r2SCAN run on Ir1 Ru7 (Fm-3m) finished: DOS near E_F (about ±0.2 eV) = 0.950 states/eV per atom
revTPSS run on Mo2 Nb1 (Fmmm) finished: DOS near E_F (about ±0.2 eV) = 0.525 states/eV per atom, mean Fermi velocity ⟨v_F⟩ = 7.903 10⁵ m/s
HSE06 run on La3Zn (P4/mmm) finished: DOS near E_F (about ±0.2 eV) = 1.056 states/eV per atom, mean Fermi velocity ⟨v_F⟩ = 3.282 10⁵ m/s
HSE06 run on Pt2InSn (P4/mmm), on the lattice of Rh2InSn finished: DOS near E_F (about ±0.2 eV) = 0.256 states/eV per atom, mean Fermi velocity ⟨v_F⟩ = 10.10 10⁵ m/s